DFT results

formula; symmetry; case; theory; surface energy [J m-2]
Mn4Sb3Te; P-6m2; (11-23) surface; DFT (r2SCAN); 0.69